First-principles data

When an O atom (neighbours Ga at 1.81 Å (which has 4 O), Zn at 1.99 Å (4 O), In at 2.04 Å (3 O); 2.85 Å from the defect) at an O vacancy holding one H (charge 0; as H on metal; the missing O was bonded to 2 In and 1 Ga; nearest metals Ga at 1.7 Å, In at 1.9 Å, Ga at 3.3 Å, In at 3.4 Å and Zn at 3.7 Å) in low-density non-crystalline InGaZnO₄ (mass density 4.75 g/cm³) is calculated with r²SCAN (remark: a learned potential made the glass; this form is never the stable one in HSE06), the s-orbital spin population in the atom's PAW sphere is 0.007 electrons and the p component of the local spin magnetization in the PAW sphere is 0.074 electrons.